Computed values

Formula & Symmetry & Case & Theory & Na vacancy migration barrier [eV] \\
\hline
orthorhombic Na₂NiO₂ & Cmc2₁, No. 36 & ion: Na, by: vacancy, directions: 1 & r2SCAN (on a learned potential's structures, which DFT didn't relax again where its forces were small, with any size correction from that potential's own relaxations) & 0.05 \\